Compound & Space group & System & Method & Remark & Result & lab value \\
\hline
tetragonal Cr$_{2}$SeTe & No. 99 & cell parameters taken from Mn$_{2}$SeTe & LDA & - & electronic DOS in a window of about ±0.2 eV centered on the Fermi energy 0.829 states/eV per atom; mean magnitude of the group velocity on the Fermi surface 2.232 10⁵ m/s; spin polarization around the Fermi energy 53.15 %; largest atomic spin magnetic moment 0.384 μ_B & - \\
SrSnSi2 & P4/mmm & at 0.5 GPa & LDA & doubtful & electronic DOS in a window of about ±0.2 eV centered on the Fermi energy 0.527 states/eV per atom; mean magnitude of the group velocity on the Fermi surface 5.383 10⁵ m/s & - \\
hexagonal RuZrSi & No. 189 & under an applied pressure of 6 GPa & r2SCAN & doubtful & electronic DOS in a window of about ±0.2 eV centered on the Fermi energy 0.398 states/eV per atom & - \\
tetragonal Co$_{2}$RuTa & No. 123 & under +1.5% shear between [001] and [110] & LAK & - & electronic DOS in a window of about ±0.2 eV centered on the Fermi energy 0.844 states/eV per atom; mean magnitude of the group velocity on the Fermi surface 3.372 10⁵ m/s; energy difference ΔE with respect to the unstrained lattice 1.594 meV/atom; stress in shear 2.601 GPa & - \\
hexagonal NbTlSe$_{2}$Te$_{2}$ & No. 187 & - & LDA (VWN) & - & electronic DOS in a window of about ±0.2 eV centered on the Fermi energy 1.134 states/eV per atom & - \\
tetragonal RuTiSr$_{2}$O$_{6}$ & No. 87 & under uniaxial strain of +3% in the [001] direction & PBE & - & electronic DOS in a window of about ±0.2 eV centered on the Fermi energy 0.249 states/eV per atom; spin polarization around the Fermi energy -76.04 %; largest atomic spin magnetic moment 1.294 μ_B & - \\
FeS (iron(II) sulfide) & - & atomically thin sheet & r2SCAN & - & electronic DOS in a window of about ±0.2 eV centered on the Fermi energy 0.446 states/eV per atom & - \\
monoclinic In$_{2}$B$_{2}$P$_{3}$As & No. 6 & - & r2SCAN+D3(BJ) & - & electronic DOS in a window of about ±0.2 eV centered on the Fermi energy 0.138 states/eV per atom & - \\
MoReSe4 & - & sheet & LDA & - & electronic DOS in a window of about ±0.2 eV centered on the Fermi energy 0.421 states/eV per atom & - \\
ε-Ti2N & P42/mnm & -1.5% uniaxial strain along [100] & LDA & - & electronic DOS in a window of about ±0.2 eV centered on the Fermi energy 0.469 states/eV per atom; energy difference ΔE with respect to the unstrained lattice 1.823 meV/atom; tension-positive uniaxial stress -3.183 GPa & - \\
tetragonal NbH (niobium monohydride) & No. 139 & - & PBEsol & - & electronic DOS in a window of about ±0.2 eV centered on the Fermi energy 0.533 states/eV per atom; mean magnitude of the group velocity on the Fermi surface 4.809 10⁵ m/s & - \\
TiTa$_{3}$Se$_{8}$ & - & atomically thin sheet & LDA & - & electronic DOS in a window of about ±0.2 eV centered on the Fermi energy 0.432 states/eV per atom & - \\
orthorhombic TiWSi & No. 63 & - & PBEsol & - & electronic DOS in a window of about ±0.2 eV centered on the Fermi energy 0.746 states/eV per atom & - \\
trigonal SnTiSe$_{4}$ & No. 164 & biaxially strained by +1.5% in the (0001) plane, cell otherwise fixed & PBE+rVV10L & doubtful & electronic DOS in a window of about ±0.2 eV centered on the Fermi energy 0.211 states/eV per atom & - \\
L12 FePd$_{3}$ & - & - & LDA (VWN) & - & electronic DOS in a window of about ±0.2 eV centered on the Fermi energy 0.964 states/eV per atom; mean magnitude of the group velocity on the Fermi surface 2.810 10⁵ m/s; spin polarization around the Fermi energy -46.34 %; largest atomic spin magnetic moment 3.280 μ_B & ordered moment = 2.73 μB (AuCu3 type, for Fe, literature value, atomic order possibly incomplete) \\
trigonal GeSi$_{3}$C$_{3}$Sn & No. 156 & - & SCAN & - & electronic DOS in a window of about ±0.2 eV centered on the Fermi energy 0.140 states/eV per atom & - \\
orthorhombic Co$_{5}$RuTaTi & No. 25 & +2% (100) biaxial strain & WC & - & electronic DOS in a window of about ±0.2 eV centered on the Fermi energy 1.175 states/eV per atom & - \\
monoclinic PtNbS$_{2}$Se$_{2}$ & No. 12 & - & r2SCAN+rVV10 & - & electronic DOS in a window of about ±0.2 eV centered on the Fermi energy 0.567 states/eV per atom & - \\
monoclinic Al$_{2}$Mg$_{2}$Ca & No. 8 & - & PBE & - & electronic DOS in a window of about ±0.2 eV centered on the Fermi energy 0.402 states/eV per atom & - \\
1T-titanium diselenide & - & under an applied pressure of 6 GPa & GFN1-xTB (tight binding) & doubtful: it relaxed to a cell whose proportions differ from the given one's by over 8% & electronic DOS in a window of about ±0.2 eV centered on the Fermi energy 2.002 states/eV per atom; mean magnitude of the group velocity on the Fermi surface 0.586 10⁵ m/s & - \\
CuO & P42/mmc & - & PBEsol & - & electronic DOS in a window of about ±0.2 eV centered on the Fermi energy 0.557 states/eV per atom; mean magnitude of the group velocity on the Fermi surface 2.983 10⁵ m/s & - \\
MoAg & Pmma & on the lattice of MoIr & TPSS & - & electronic DOS in a window of about ±0.2 eV centered on the Fermi energy 0.682 states/eV per atom; mean magnitude of the group velocity on the Fermi surface 4.607 10⁵ m/s & - \\
orthorhombic GaInNAs & No. 25 & -1% (100) biaxial strain & SCAN & - & electronic DOS in a window of about ±0.2 eV centered on the Fermi energy 0.185 states/eV per atom; mean magnitude of the group velocity on the Fermi surface 4.332 10⁵ m/s & - \\
orthorhombic Ti$_{2}$Nb$_{2}$CN$_{3}$ & No. 65 & under uniaxial strain of -2.25% in the [001] direction & PW91 & - & electronic DOS in a window of about ±0.2 eV centered on the Fermi energy 0.397 states/eV per atom & - \\